Q: What does DFT (r2SCAN) give for TaNbW (I4mm)?
A: The theoretical density is 14.71 g/cc, the formation energy ΔE<sub>cp</sub> relative to the most competing phases is 21 meV per atom, the atomisation energy per atom is 7.50 eV/atom and the density of states at the Fermi level is 0.95 per eV per atom.

Q: What does DFT-PBEsol give for YGa<sub>2</sub> (P6/mmm)?
A: The theoretical density is 6.26 g/cc and the density of states at the Fermi level is 0.40 per eV per atom.

Q: What does r2SCAN+rVV10 give for Na<sub>2</sub>AgSb (Cmcm)?
A: The theoretical density is 4.46 g/cc, the formation energy ΔE<sub>cp</sub> relative to the most competing phases is -30 meV per atom and the atomisation energy per atom is 2.48 eV/atom.

Task: estimate the DFT-PBEsol result for Mg<sub>2</sub>RhAs (Fm-3m).
Answer: theoretical density 5.76 g/cc and density of states at the Fermi level 0.35 per eV per atom

Task: estimate the r2SCAN+rVV10 result for Mg<sub>3</sub>O<sub>2</sub>(OH)<sub>2</sub> (P-3m1).
Answer: theoretical density 3.03 g/cc, formation energy ΔE<sub>cp</sub> relative to the most competing phases 18 meV per atom and atomisation energy per atom 4.78 eV/atom

Q: What does DFT (r2SCAN) give for HfMo<sub>8</sub>Ga (R-3m)?
A: The theoretical density is 10.58 g/cc, the formation energy ΔE<sub>cp</sub> relative to the most competing phases is 70 meV per atom, the atomisation energy per atom is 5.48 eV/atom and the density of states at the Fermi level is 0.70 per eV per atom.

Q: What does r2SCAN+D4 give for PtHf2N2Br4 (C2/m)?
A: The theoretical density is 7.04 g/cc and the formation energy ΔE<sub>cp</sub> relative to the most competing phases is 84 meV per atom.

Task: estimate the DFT (r2SCAN) result for InSn<sub>2</sub>Br<sub>5</sub> (I4/mcm).
Answer: theoretical density 4.85 g/cc, formation energy ΔE<sub>cp</sub> relative to the most competing phases 8 meV per atom and atomisation energy per atom 2.76 eV/atom

Q: What does r2SCAN+rVV10 give for 2H-molybdenum sulfide selenide?
A: The theoretical density is 5.88 g/cc, the formation energy ΔE<sub>cp</sub> relative to the most competing phases is 12 meV per atom and the atomisation energy per atom is 4.79 eV/atom.

Task: estimate the DFT (r2SCAN) result for RhPd<sub>2</sub>H<sub>2</sub> (I4/mmm).
Answer: theoretical density 10.74 g/cc, formation energy ΔE<sub>cp</sub> relative to the most competing phases 125 meV per atom, atomisation energy per atom 3.62 eV/atom and density of states at the Fermi level 0.57 per eV per atom

Task: estimate the DFT (r2SCAN) result for PdPtZn<sub>2</sub> (P4/mmm).
Answer: theoretical density 12.79 g/cc, formation energy ΔE<sub>cp</sub> relative to the most competing phases -2 meV per atom, atomisation energy per atom 3.80 eV/atom and density of states at the Fermi level 0.21 per eV per atom

Task: estimate the DFT (r2SCAN) result for Ta<sub>2</sub>WH<sub>2</sub> (Imm2).
Answer: theoretical density 16.05 g/cc, atomisation energy per atom 5.81 eV/atom and density of states at the Fermi level 0.244 per eV per atom